| crystal | symmetry | case | functional | result |
|---|---|---|---|---|
| orthorhombic KGaSe₃ | Cmc2₁ | - | PET-OMAD-S (machine-learned potential) | largest normal-mode wavenumber at the simulation cell's Brillouin-zone center 223.1 cm⁻¹ |
| rhombohedral CuGeSbTe | R3m | in the CuGeAsTe lattice | WC | calculated energy gap 0.0 eV |
| rhombohedral ordered In₀.₇₅Ga₀.₂₅Te | R3m | - | rVV10 | C44 9.52 GPa; VRH Poisson's ratio 0.278 |
| Ni7Al | I4/mmm | +0.75% biaxial strain in the (100) plane | HSE06 | net spin moment 0.6 μ_B/atom |
| cubic Nb₆MoPt | Pm3̄ | - | r2SCAN | λ 0.784; electronic MFP λe (T = 300 K) 2.237 nm |
| cubic ScPtPdIn | F4̄3m | - | LDA | frequency of the lowest Γ-point optical mode (negative values denote imaginary frequencies) 88.64 cm⁻¹ |
| rhombohedral Pb₂TeBr₂ | R3̄m | - | HISS | calculated direct band gap 2.400 eV |
| Ca2Cu2PAs | P-6m2 | -0.8% uniaxial strain along [1-100] | PBEsol | volume 19 Å³/atom |